Calculated properties

optB86b-vdW predicts that a 6-layer MoS2 multilayer stacked AbA BcB CaC AbA CaC BcB from the bottom up (stacking listed bottom to top, anions in uppercase) (remark: not checked against measurements) has a distance between neighboring atomic planes at the interface of layers 1 and 2 from the bottom of 3.037 angstrom, a distance between neighboring atomic planes at the interface of layers 2 and 3 from the bottom of 3.035 angstrom, a distance between neighboring atomic planes at the interface of layers 3 and 4 from the bottom of 3.036 angstrom, a distance between neighboring atomic planes at the interface of layers 4 and 5 from the bottom of 3.036 angstrom and a distance between neighboring atomic planes at the interface of layers 5 and 6 from the bottom of 3.037 angstrom.